First-principles data

1. Sc2NiPt (Fm-3m): DFT-r2SCAN net moment 0.00 μB per atom
2. PtSr (#63): r2SCAN, from the optical spectrum plasma energy of the free electrons 1.69 eV
3. WMgP<sub>2</sub> (#194): DFT-r2SCAN volume 16.2 Å³ per atom
4. Au<sub>5</sub>Na<sub>3</sub>K<sub>2</sub>H<sub>15</sub> (#69): DFT-HSE06 calculated least direct gap 1.52 eV
5. BaCl<sub>3</sub> (#11): DFT-r2SCAN density 3.17 g/cm³, cohesive energy 3.48 eV/atom, states at Fermi level 0.124 per eV per atom
6. RhMgSi (#62), wavelength: 633, thickness: 10: DFT-PBEsol yellowness b* 6, chroma C* 8, share of sunlight that a flat surface absorbs 43 %, transmittance of daylight through a film 10 nm thick 32 %, width of the hyperbolic range of photon energy 0.00 eV, contrast of the reflectance between polarisations at 633 nm 16 points
7. AsOBr (#4): r2SCAN+rVV10 net moment 0.00 μB per atom
8. Ni2GaAl2Si (P-4m2): DFT-r2SCAN volume 14.2 Å³ per atom
9. ZnPr<sub>2</sub>BaS<sub>5</sub> (#140): DFT-HSE06 (remark: 4f levels left out) calculated least direct gap 2.09 eV
10. KMgAlF6 (Imma): DFT-r2SCAN volume 13.6 Å³ per atom
11. V3Os5B2 (P4/mbm): a learned potential, on a structure that the potential relaxed and DFT didn't volume by a learned potential, on a structure that it relaxed and DFT didn't 12.31 Å³ per atom, formation energy by a learned potential, on a structure that it relaxed and DFT didn't -0.278 eV per atom, energy above rivals by a learned potential, on a structure that it relaxed and DFT didn't 115 meV per atom
12. B2 AgBr, compare: structure: RPBE against the same structure energy in RPBE above the lower structure in its try's report 191 meV per atom
13. BaPb3F12 (Cm): G0W0 with spin-orbit coupling calculated band gap 5.02 eV
14. Cr<sub>3</sub>AlN<sub>4</sub> (#221): DFT-r2SCAN net moment 0.00 μB per atom
15. ScLiSe<sub>2</sub> (#166): r2SCAN+rVV10 density 4.29 g/cm³, energy above competing phases -70 meV/atom, cohesive energy 4.65 eV/atom
16. CsHfOF3 (P-62m): r2SCAN+rVV10 energy of formation -3.67 eV per atom
17. Bi<sub>2</sub>Cd<sub>2</sub>Ba (#164): HSE06, intrinsic part, bands filled at 300 K spin Hall conductivity in HSE06 179 ħ/e S/cm, spin Hall conductivity in HSE06 with the spin along its own flow 127 ħ/e S/cm
18. IrCuBe2 (Fm-3m): DFT-r2SCAN net moment 0.00 μB per atom
19. ordered Na<sub>0.25</sub>Li<sub>0.75</sub>I (#29): DFT-r2SCAN energy of formation -1.39 eV per atom
20. AcLi<sub>2</sub>RbF<sub>6</sub> (#123): DFT-HSE06 calculated band gap 9.26 eV
21. delafossite CuSmO<sub>2</sub>: a fit to the RPA's screening (on r2SCAN's bands) inverse range of the screening 1.29 Å⁻¹
22. Mg2HgTe3 (P3m1): r2SCAN+rVV10 with independent particles and r2SCAN+rVV10's gap, at long wavelengths long-wave birefringence by independent particles 0.122, long-wave refractive index by independent particles 2.72
23. AlMoSi (#43): linear response in PBEsol electron-phonon coupling λ 0.33
24. AuBaSF (#67): r2SCAN+rVV10 net moment 0.00 μB per atom
25. Pb<sub>5</sub>AgNa (#123): anisotropic Eliashberg theory in PBEsol superconducting temperature by anisotropic Eliashberg theory 0.9 K
26. Cs2PtI4 (P42/mnm): r2SCAN+rVV10 density 4.75 g/cm³, energy above competing phases 74 meV/atom, cohesive energy 2.99 eV/atom
27. SnCuTi (#186): isotropic Eliashberg theory in PBEsol superconducting temperature by isotropic Eliashberg theory 0.0 K
28. KB<sub>5</sub>C (#6): DFT-r2SCAN static permittivity 6.8
29. Ru<sub>2</sub>PmCP (#63): PBEsol, Reuss's bound at 300 K Reuss bulk modulus at 300 K by PBEsol 198 GPa
30. Pd<sub>3</sub>Th<sub>2</sub>Ge<sub>4</sub> (#63): PBEsol, quasi-harmonic to first order mean linear thermal expansion at 300 K by PBEsol 12.3 10⁻⁶/K, mean linear thermal expansion from 300 to 1000 K by PBEsol 12.6 10⁻⁶/K, mean Grüneisen parameter at 300 K by PBEsol 2.29, thermal pressure coefficient at 300 K by PBEsol 4.82 MPa/K
31. PbZr<sub>3</sub> (#221): DFT-r2SCAN energy of formation -0.22 eV per atom
32. Sn<sub>2</sub>AsS (#166), compare: mixture: DFT (LDA) calculated band gap in LDA 0.00 eV